{"compound": "amorphous indium gallium zinc oxide with an atomic ratio of In:Ga:Zn = 2:3:1", "system": "Ga atom (bonded to 4 O; 1.97 Å from the defect) at an O vacancy (charge +2; the missing O was bonded to 1 In and 2 Ga; nearest metals Ga at 2.0 Å, In at 2.0 Å, Ga at 3.0 Å, Ga at 3.1 Å and Ga at 3.5 Å)", "method": "r2SCAN meta-GGA", "remark": "not checked against measurements; a learned potential made the glass; without the cell's charged background, about 0.2 eV higher per unit of positive charge; with the core hole its sign may differ", "initial-state contribution to the Ga 1s binding energy shift from the average over Ga atoms in the defect-free film [eV]": 0.54, "Ga 1s binding energy shift without final-state effects, relative to the same atom in the absence of the defect [eV]": 0.45}